First-principles data

crystal	system	method	remark	energy of the oxygen vacancy filling reaction with half a molecule of F2 (defect charge 0 unfilled and +1 filled, Fermi level at the conduction band minimum, negative if favoured) [eV]	energy of the oxygen vacancy filling reaction with half a molecule of F2 (defect charge +2 unfilled and +1 filled, Fermi level at the conduction band minimum, negative if favoured) [eV]
F_O in low-density a-InGaZnO4 (5.24 g/cm³)	at an O site originally bonded to Ga at 1.82 Å, Zn at 1.90 Å, In at 2.11 Å	HSE	a learned potential made the glass; not checked against measurements; one site in one model	-4.09	-5.05